DFT results

(11$\bar{2}$0)-oriented AlGaNAs surface (No. 156), 3.6 Å film | LDA | E$_{vac}$ − E$_{CBM}$: 3.33 eV
(010)-oriented RuTeSe surface (No. 31), 18.5 Å film | r²SCAN+rVV10 | E$_{vac}$ − E$_{CBM}$: 4.60 eV
CdI2-type hafnium disulphide, free-standing 2D crystal, 1 layer | HSE06 | E$_{vac}$ − E$_{CBM}$: 4.94 eV
monoclinic HfO2 (P21/c), (010) surface, 10.4 Å film | HSE06@PBE | E$_{vac}$ − E$_{CBM}$: 1.58 eV [expt.: HfO2 (phase not stated): electron affinity = 2.5 eV]
(001)-oriented HZO surface (No. 4), 15.6 Å film | PBE | E$_{vac}$ − E$_{CBM}$: 1.01 eV
(110)-oriented zinc-blende indium(III) antimonide surface (No. 216), 4.7 Å film | BLYP | E$_{vac}$ − E$_{CBM}$: 3.58 eV [expt.: electron affinity = 4.59 eV (single crystal, (110) face, photoelectric threshold minus gap)]
(010)-oriented InScYN$_{3}$ surface (No. 44), 9.5 Å film | PBE | E$_{vac}$ − E$_{CBM}$: 2.60 eV
(110)-oriented GeSiO$_{4}$ surface (No. 20), 10.0 Å film | vdW-DF-cx | E$_{vac}$ − E$_{CBM}$: 4.20 eV
CdI2-type hafnium diselenide, free-standing 2D crystal, 4 layers | PBE | E$_{vac}$ − E$_{CBM}$: 5.08 eV
(100)-oriented In$_{3}$P$_{2}$Sb surface (No. 119), 10.8 Å film | PBEsol | E$_{vac}$ − E$_{CBM}$: 4.13 eV
(100)-oriented TeSe surface (No. 5), 16.7 Å film | PBEsol | E$_{vac}$ − E$_{CBM}$: 4.97 eV
(11$\bar{2}$0)-oriented AlIn$_{2}$AsSb$_{2}$ surface (No. 156), 6.7 Å film | PBE | E$_{vac}$ − E$_{CBM}$: 4.47 eV
CdCl2 (R-3m), sheet, 3 layers | HSE06@PBE | E$_{vac}$ − E$_{CBM}$: 3.90 eV
(11$\bar{2}$0)-oriented ZnCd$_{2}$S$_{2}$Se surface (No. 156), 4.1 Å film | PBE | E$_{vac}$ − E$_{CBM}$: 3.81 eV
(110)-oriented magnesium carbonate surface (No. 62), 9.4 Å film | LDA | E$_{vac}$ − E$_{CBM}$: 3.05 eV
(0001)-oriented GaInO$_{3}$ surface (No. 148), 9.5 Å film | PBE | E$_{vac}$ − E$_{CBM}$: 4.59 eV